| Formula | Case | Theory | Remark | Result |
|---|---|---|---|---|
| S vacancy near the interface of a-Al2O3 on ML MoS2 | 1.5 Å into the monolayer MoS2 from interface 1 | TASK | one site in one model; one charge is only metastable; a broken-symmetry spin state; the same calculation in HSE06 missed its lab check | (-1/-2) charge transition level above the VBM of monolayer MoS2 2.06 eV |
| V_S–2H complex near the a-HfO2/monolayer MoS2 interface | 1.5 Å into the monolayer MoS2 from interface 1 | HSE06+D3(BJ) | one site in one model; the passivant doesn't stay bonded at the defect; its depth differs with its charge; this method missed its lab check | (+3/+2) charge transition level above the VBM of monolayer MoS2 0.01 eV |
| undercoordinated O with one Si neighbor near the interface of amorphous SiO2 on monolayer MoS2 | 3.4 Å into the amorphous SiO2 from interface 2 | r2SCAN+rVV10 | one site in one model; the same calculation in HSE06 missed its lab check | (0/-1) charge transition level above the VBM of monolayer MoS2 0.58 eV |